r2SCAN+rVV10 run on zinc telluride, Rh_Zn center, site fraction 1/16 finished: net spin magnetization integrated over the cell = 3 μ_B, largest local spin magnetic moment μ_spin = 1.526 μ_B
hybrid DFT (HSE06) run on Ba2Ga3Al4Ge (P-4m2), neutral Ga interstitial, 40-atom cell, from the pure elements (remark: doubtful: it includes the strain energy of another functional's geometry) finished: ΔEf = 2.45 eV